vacant O site near the amorphous Al₂O₃/monolayer MoS₂ interface, interface 2, depth 6.3 Å into a-Al₂O₃, 3 aluminum neighbors by HISS (remark: one site in one model; shallow levels aren't counted; includes a wider rearrangement of the stack; a lower structure may be missing) => charge state of lowest formation energy for EF from Ev to Ec of monolayer MoS₂ 2 e
vacant O site near the amorphous SiO₂/monolayer MoS₂ interface, depth in a-SiO₂ = 1.8 Å, relative to interface 1 by TASK (remark: one site in one model; shallow levels aren't counted) => charge state of lowest formation energy for EF from Ev to Ec of monolayer MoS₂ 0.00 e